DFT results

[r2SCAN] SnSb3 (space group R-3m, rhombohedral), -2% uniaxial strain along [11-20]: strain averaged over the two transverse directions = 0.738 %
[r2SCAN] Ta5Nb4 (space group I4/mmm, tetragonal), -1.5% uniaxial strain along [001]: strain averaged over the two transverse directions = 0.555 %
[r2SCAN] SrLa2Cu3Ag3 (space group P-62m, hexagonal), +1.6% uniaxial strain along [11-20]: strain averaged over the two transverse directions = -0.673 %
[r2SCAN] zircon-type HfSiO4, +0.75% uniaxial strain along [110]: strain averaged over the two transverse directions = -0.269 %
[HSE06] hexagonal LiO (space group P63/mmc), +1.5% uniaxial strain along [1-100]: strain averaged over the two transverse directions = -0.285 %
[PBEsol] VPd5Te (space group P4/mmm, tetragonal), -1.5% uniaxial strain along [001]: strain averaged over the two transverse directions = 0.614 %
[r2SCAN] Zr2AgNi3In2 (space group P-4m2, tetragonal), -1.5% uniaxial strain along [001]: strain averaged over the two transverse directions = 0.640 %
[r2SCAN] La2NiO4 (space group I4/mmm, tetragonal), +3% uniaxial strain along [001] (remark: not the ground state): strain averaged over the two transverse directions = -0.951 %
[r2SCAN+D3(BJ)] W2TiS2Se4 (space group P3m1), -3.6% uniaxial strain along [11-20]: strain averaged over the two transverse directions = 0.665 %
[PBEsol] CrAl3 (space group I4/mmm, tetragonal), +2% uniaxial strain along [001] (remark: not the ground state): strain averaged over the two transverse directions = -0.418 %
[r2SCAN] PtAuAg2 (space group R-3m), +2.4% uniaxial strain along [0001]: strain averaged over the two transverse directions = -0.651 %